DFT results

amorphous InGaZnO4 of low density (5.53 g/cm³), O atom (bonded to 2 In and 1 Zn; 2.66 Å from the defect) at interstitial H (charge -1; as H on metal; nearest metals Zn at 1.8 Å, In at 1.9 Å, Ga at 2.6 Å, Zn at 2.7 Å and Ga at 3.4 Å) by r2SCAN meta-GGA (remark: not checked against measurements; a learned potential made the glass; usually not the lowest form at this charge; without the cell's charged background, about 0.2 eV higher per unit of positive charge; with the core hole its sign may differ) -> initial-state oxygen 1s core-electron binding energy minus its mean value in the film without defects -0.51 eV, defect-induced initial-state shift in the O 1s binding energy of the same atom -0.35 eV